According to HSEsol, the (100) surface of HfZr2N (Cmc21) (8.0 Å film) (remark: doubtful: it includes the strain energy of another functional's geometry) has a γ_surf of 2.4 J/m^2.

At the HSEsol level, the (100) surface of CaNiPN (No. 129) (d_slab = 5.4 Å) (remark: doubtful: it includes the strain energy of another functional's geometry) shows a γ_surf of 1.4 J/m^2.

According to r2SCAN+D4, the (010) surface of Na2HOBr (No. 11) (d_slab = 7.4 Å) has a γ_surf of 0.4 J/m^2.

At the r2SCAN+rVV10 level, the (111) surface of L12 Mn3Sb (No. 221) (d_slab = 8.7 Å) shows a γ_surf of 1.1 J/m^2.

According to r2SCAN meta-GGA, the (100) surface of La2Al2Ge (No. 63) (d_slab = 4.1 Å) (remark: doubtful: the cells may differ in a second way, such as a distortion that only some of them made, so their differences needn't come from the stated change) has a γ_surf of 1.0 J/m^2.

At the TPSS level, the (100) surface of ordered Ga0.2Al0.8P0.8As0.2 (No. 44) (d_slab = 7.8 Å) (remark: doubtful: it includes the strain energy of another functional's geometry) shows a γ_surf of 0.8 J/m^2.

According to HISS, the (001) surface of rock-salt ThN (d_slab = 15.4 Å) (remark: doubtful: it includes the strain energy of another functional's geometry) has a γ_surf of 1.3 J/m^2.

According to vdW-DF2, the (10-11) surface of BaCa2P2 (No. 164) (d_slab = 10.8 Å) (remark: doubtful: it includes the strain energy of another functional's geometry) has a γ_surf of 0.5 J/m^2.